Simulation summary

Crystal & Case & Theory & Remark & Electron affinity measured from the bulk E$_C$ to the mean of the two surface vacuum levels [eV] \\
\hline
M-phase (P21/c) HfO$_2$ (-111) film with 3 layers of metal ions and vacuum on both sides & bare & one-shot HSE06 on r2SCAN+rVV10 orbitals and geometries & not checked against measurements; the k-mesh can miss a band edge & 2.25 \\
M-phase (P21/c) ZrO$_2$ (010) film with 6 layers of metal ions and vacuum on both sides & with 2 × (O added as a peroxide) on each face per 27 Å² cell & one-shot HSE06 on r2SCAN+rVV10 orbitals and geometries & not checked against measurements; the k-mesh can miss a band edge & 3.63 \\